DFT (LDA) gives a neutral Se vacancy in MoSSe (space group P-6m2) (24-atom cell, from the pure elements) (remark: doubtful: it includes the strain energy of another functional's geometry) an E_form of 2.93 eV.

DFT-PBEsol predicts that Nb(W)^{0} in W2NbTa (space group P2/m, No. 10) (32 atoms per supercell, pure elements as reference) has an E_form of 0.16 eV.